Within LAK on r2SCAN geometries, N-doped 3C-SiC (F-43m) with 3.12% of the Si sites substituted (1.5×10²¹ cm⁻³) (periodic array of neutral dopants, at the undoped r2SCAN lattice, site symmetry 3m, no spin-orbit coupling) (remark: not checked against measurements; the valence band edge is ill-defined) is found to have a theoretical mean in-gap impurity-band position ⟨E_IB⟩ − E_VBM (majority spin) of 1.12 eV, a theoretical lower edge of the spin-up (majority) impurity band in the bandgap relative to E_V of 0.88 eV, a theoretical energy above E_v of the top of the majority-spin impurity band in the band gap of 1.25 eV, an occupation of the spin-up (majority) impurity band in the bandgap of 100 %, a percentage nitrogen character of the dopant-induced in-gap band in the majority spin channel of 36 % and a weight of the majority-spin in-gap impurity band on the neighbors of N of 33 %.